{"formula": "Ta(CO)2 adsorbed on Al-terminated Al3Ta(110)", "xc": "rev-vdW-DF2", "minimum Ta(ads)-Ta(surf) bond distance [Å]": 2.61, "d_min(Ta–Al), adsorbate Ta to surface Al [Å]": 2.76, "Ta-C bond length of the adsorbed species [Å]": 2.10, "C-O bond length of the adsorbed species [Å]": 1.17}